{"compound": "NbSbO4", "space_group": "P-1", "method": "r2SCAN shifted to the HSE06 gap", "index of refraction at 589 nm for light polarized 49° from the c-axis": 2.28, "index of refraction at 589 nm for light polarized 41° from the c-axis": 2.32, "refractive index at 589 nm in a direction 31° from the a axis": 2.40}
{"compound": "ordered Hf0.25Zr0.75O2", "space_group": "P-1, #2", "method": "r2SCAN meta-GGA", "elastic tensor component C11 [GPa]": 326, "elastic tensor component C12 [GPa]": 90.5, "elastic tensor component C13 [GPa]": 176, "elastic tensor component C22 [GPa]": 257, "elastic tensor component C23 [GPa]": 166, "elastic tensor component C33 [GPa]": 406}
{"compound": "ordered Ba0.75Sr0.25Te", "space_group": "Cmmm, #65", "method": "r2SCAN+rVV10", "⟨q_Bader⟩(Ba) [e]": 1.41, "⟨q_Bader⟩(Sr) [e]": 1.50, "⟨q_Bader⟩(Te) [e]": -1.43}
{"compound": "AuCuPd2", "space_group": "P4/mmm, #123", "method": "r2SCAN meta-GGA", "remark": "metallic, and in good metals electrons carry most of the heat", "κe (Wiedemann–Franz, 300 K) [W/mK]": 240, "bulk-to-shear modulus ratio": 3.62, "speed of longitudinal sound waves [km s⁻¹]": 4.19, "transverse speed of sound [km s⁻¹]": 1.88, "average speed of sound [km s⁻¹]": 2.12, "Debye temperature (ΘD) [K]": 257, "amorphous limit of the lattice thermal conductivity [W/mK]": 0.73}
{"compound": "Mn2NPY", "space_group": "Cmcm, #63", "method": "r2SCAN meta-GGA", "maximum sphere-projected spin moment [μ_B]": 2.74, "energy change from the most favourable altermagnetic order to the most favourable competing order [meV per magnetic atom]": -97}
{"compound": "Rh4InSb3", "space_group": "Pm", "method": "r2SCAN meta-GGA", "remark": "metallic, and in good metals electrons carry most of the heat", "bulk-to-shear modulus ratio": 2.19, "speed of longitudinal sound waves [km s⁻¹]": 4.76, "transverse speed of sound [km s⁻¹]": 2.54, "average speed of sound [km s⁻¹]": 2.83, "Debye temperature (ΘD) [K]": 319, "amorphous limit of the lattice thermal conductivity [W/mK]": 0.78}
{"compound": "Mn2Si2Tb", "space_group": "I4/mmm, #139", "method": "r2SCAN meta-GGA", "interband contribution to ε2 at 3 eV": 13, "interband contribution to ε2 at 5 eV": 9.1}
{"compound": "perovskite NiO3Tl", "method": "r2SCAN+U", "⟨q_Bader⟩(Tl) [e]": 1.65, "⟨q_Bader⟩(Ni) [e]": 1.46, "⟨q_Bader⟩(O) [e]": -1.04}
{"compound": "C8H8Cl4N4Zn", "space_group": "Cmcm, #63", "method": "r2SCAN + SOC", "spin-splitting energy ΔE (VB) [meV]": 0.00, "valence-band spin-splitting strength αv [eV Å]": 0.00, "conduction-band spin splitting [meV]": 0.00, "spin-splitting coefficient α for conduction electrons [eV Å]": 0.00}
{"compound": "Br8KNpPb2", "space_group": "P2/m, #10", "method": "r2SCAN+rVV10", "calculated direct gap Eg^dir [eV]": 1.89, "calculated energy gap including spin-orbit interaction [eV]": 1.17}
{"compound": "I2Se2Zr", "space_group": "C2/m, #12", "method": "r2SCAN+rVV10", "effective mass of electrons in the layer plane [m_e]": 1.5, "n-type DOS effective mass [m_e]": 2.4, "conduction band effective density of states Nc at 300 K [per cm³]": 9.1e+19, "spacing of the two lowest CBs [eV]": 0.51, "effective mass of holes [m_e]": 2.2, "hole mass mh along the layers [m_e]": 2.2}
{"compound": "CdN3O6Rb", "space_group": "R3, #146", "method": "r2SCAN meta-GGA", "elastic tensor component C11 [GPa]": 54.2, "elastic tensor component C12 [GPa]": 27.1, "elastic tensor component C13 [GPa]": 27.4, "elastic tensor component C33 [GPa]": 49.8, "elastic tensor component C44 [GPa]": 19.8, "elastic tensor component C14 [GPa]": 5.1}
{"compound": "Mg4RbTl5", "space_group": "P4/mmm, #123", "method": "r2SCAN meta-GGA", "mean atomic volume [A^3/atom]": 27}
{"compound": "Ba2Pb(OH)6", "space_group": "R-3", "method": "r2SCAN+rVV10", "formation energy per atom [eV atom⁻¹]": -1.7}
{"compound": "Sc2TiO5", "space_group": "Cmcm", "method": "r2SCAN meta-GGA", "conduction-band effective mass [m_e]": 4.20}
{"compound": "NaPaOSe2", "space_group": "Cmcm", "method": "r2SCAN shifted to the HSE06 gap", "calculated excess of the optical onset over the energy gap [eV]": 0.02, "direct absorption onset at α = 10 μm⁻¹ [eV]": 2.01, "direct optical absorption coefficient α at λ = 589 nm [per μm]": 16, "ideal solar conversion efficiency of a 0.5 micron thick PV cell without phonon-assisted absorption [%]": 27.7}
{"compound": "FeGaO6Ru", "space_group": "P-31c, #163", "method": "r2SCAN+U", "per-atom electron population of the occupied Fe(3d) states": 5.6, "iron 3d band centre (filled states only, Fermi level at zero) [eV]": -6.18, "per-atom electron population of the occupied Ga(4s) states": 0.5, "gallium 4s band centre (filled states only, Fermi level at zero) [eV]": -6.16, "per-atom electron population of the occupied Ga(4p) states": 0.6, "gallium 4p band centre (filled states only, Fermi level at zero) [eV]": -4.68}
{"compound": "Mg5SbY6", "space_group": "Cmmm, #65", "method": "r2SCAN meta-GGA", "formation energy per atom [eV atom⁻¹]": -0.3}
{"compound": "RbTl2RuF8", "space_group": "P2/m", "method": "r2SCAN meta-GGA", "n-type DOS effective mass [m_e]": 21, "conduction band effective density of states Nc at 300 K [per cm³]": 2.4e+21, "separation between the lowest conduction band and the next one of the same spin [eV]": 0.03, "effective mass of holes [m_e]": 2.3, "effective hole mass for density of states calculations [m_e]": 2.7, "valence-band effective DOS at 300 K [per cm³]": 1.1e+20}
{"compound": "Hf3IrSi3", "space_group": "C2/m, #12", "method": "r2SCAN meta-GGA", "per-atom electron population of the occupied Hf(5d) states": 3.2, "hafnium 5d band centre (filled states only, Fermi level at zero) [eV]": -2.73, "per-atom electron population of the occupied Ir(5d) states": 8.1, "iridium 5d band centre (filled states only, Fermi level at zero) [eV]": -3.95, "per-atom electron population of the occupied Si(3p) states": 2.9, "silicon 3p band centre (filled states only, Fermi level at zero) [eV]": -4.26}
{"compound": "MnNi3ScZr", "space_group": "R3m, #160", "method": "r2SCAN meta-GGA", "mean atomic volume [A^3/atom]": 14}
{"compound": "CuTe2V", "space_group": "P21/m, #11", "method": "r2SCAN meta-GGA", "product of resistivity and electron mean free path along the least favourable axis [×10⁻¹⁶ Ω m²]": 262, "transport spin polarisation [%]": 34}
{"compound": "CaCoZn3", "space_group": "Cmcm", "method": "r2SCAN meta-GGA", "electronic density of states at the Fermi level N(EF) [per eV per atom]": 0.35}
{"compound": "Ge2Sn2Y5", "space_group": "Cmce, #64", "method": "r2SCAN meta-GGA", "main component Vzz of the EFG tensor at Sn [×10²¹ V/m²]": 13.7, "asymmetry parameter η of the Sn EFG tensor": 0.42, "main component Vzz of the EFG tensor at Ge [×10²¹ V/m²]": 6.76, "asymmetry parameter η of the Ge EFG tensor": 0.15, "size of the Ge NMR quadrupolar coupling CQ [MHz]": 32.0, "highest Ge NQR frequency [MHz]": 5.33}